Computed values

With r2SCAN+rVV10, we obtain for the reaction Si-O + H2 → Si-H + H-O of one molecule with one Si-O bond in fluorosilicate glass (SiOF) with 7% F (modelled as Si36F8O68) (at one 1.62 Å bond picked as typical, with the attacked Si bonded to 4 O, and the leaving O to 2 Si at an angle of 142° to the bond, at the transition state) (remark: the glass is a bond-switching model) a Bader charge on Si at the site of attack of 3.22 e, a net atomic charge of the leaving O from Bader analysis of -1.54 e, a net atomic charge of the molecule's attacking H from Bader analysis of -0.59 e and a Bader charge on the transferred H atom of 0.56 e. With binary-encounter-Bethe (BEB) theory on Hartree-Fock orbitals with an ωB97M-V threshold, we obtain for gaseous P(CF3)3 (name: tris(trifluoromethyl)phosphine) (remark: not checked against measurements) a Maxwellian electron-impact ionization rate coefficient at T_e = 2 eV of 5.4e-17 m³/s, a Maxwellian electron-impact ionization rate coefficient at T_e = 3 eV of 6.2e-16 m³/s, a Maxwellian electron-impact ionization rate coefficient at T_e = 5 eV of 6.2e-15 m³/s and a Maxwellian electron-impact ionization rate coefficient at T_e = 10 eV of 5.1e-14 m³/s. With optB88-vdW//r2SCAN+rVV10, we obtain for the reaction [C6H6N]* + HfCpCl3 → Cl* + [C6H6N]Hf(C5H5)Cl2 (HfCpCl3 = trichloro(cyclopentadienyl)hafnium) at a full inhibitor layer of aniline (bound by aniline → C6H6N* + ½ H2; 5.4 per nm²), less one molecule per cell, on bare copper(111) (slab cell with a surface area of 1.48 nm²) (remark: not checked against measurements; a lower path may exist) a saddle-point energy relative to the isolated reactants of 2.03 eV and an activation energy from the adsorbed state of 2.75 eV. Calculations on HNEt2 adsorbed on bare α-Al2O3(0001) (molecularly adsorbed at 0.73 per nm²) with r2SCAN+rVV10 yield a shortest N(adsorbate)-Al(surface) bond length of 1.97 Å, a largest Δr(C–N) upon adsorption of 0.045 Å and a largest Δr(C–H) upon adsorption of -0.013 Å.